DFT-PBEsol gives Pt$_3$Cu$_4$ (I4/mmm) an average volume per atom of 13.0 Å3/atom.